Calculated properties

formula & symmetry & method & refractive index at 589 nm (across c) & refractive index at 589 nm (along c) \\
\hline
Ga$_{2}$Ca$_{3}$O$_{6}$ & I4/mmm & r2SCAN shifted to the HSE06 gap & 1.91 & 1.89 \\